Computed values

Task: estimate the transition-state theory on r2SCAN+rVV10 result for bis(ethylcyclopentadienyl)ruthenium adsorbed on a full inhibitor layer of butanoic acid (bound by nPrCOOH + OH* → C4H7O2* + H2O; 3.4 per nm²) on amorphous SiO2 with 4.1 OH per nm² (1.45 nm² cell, gas at 10 Pa) (remark: not checked against measurements; one patch of a glass that a learned potential made; the slab has a lower form; with estimated vibrations).
Answer: log10 of the equilibrium fractional coverage by the intact molecule at 250 °C, ignoring reactions -7.0

Q: What does transition-state theory on optB88-vdW//r2SCAN+rVV10 give for tetrakis(dimethylamido)titanium adsorbed on a full inhibitor layer of bis(dimethylamino)dimethylsilane (bound by SiMe2(NMe2)2 → SiC6H17N2* + ½ H2; 1.9 per nm²), less one molecule per cell, on bare Ru(0001) (1.57 nm² cell, gas at 10 Pa) (remark: not checked against measurements; it binds more strongly between the inhibitors; rates may be too high at low temperature; with estimated vibrations)?
A: The log10 of the equilibrium fractional coverage by the intact molecule at 250 °C, ignoring reactions is -3.0.

Q: What does transition-state theory on HSE06-D3(BJ)//r2SCAN+rVV10 give for tetrakis(dimethylamido)hafnium adsorbed on a full inhibitor layer of ethanethiol (bound by EtSH + OH* → C2H5S* + H2O; 3.3 per nm²), less one molecule per cell, on a-HfO2 with a surface OH coverage of 6.7 per nm² (lateral cell area 1.19 nm², under 10 Pa of gas) (remark: not checked against measurements; one patch of a glass that a learned potential made; with estimated vibrations)?
A: The log10 of the equilibrium fractional coverage by the intact molecule at 250 °C, ignoring reactions is -2.0.

Task: estimate the transition-state theory on rev-vdW-DF2//r2SCAN+rVV10 result for MoCl5 adsorbed on a full inhibitor layer of butanoic acid (bound by nPrCOOH → C4H7O* + O* + ½ H2; 4.0 per nm²), less one molecule per cell, on clean tungsten (110) surface (lateral cell area 1.48 nm², under 10 Pa of gas) (remark: not checked against measurements; with estimated vibrations).
Answer: log10 of the equilibrium fractional coverage by the intact molecule at 400 °C, ignoring reactions 0.0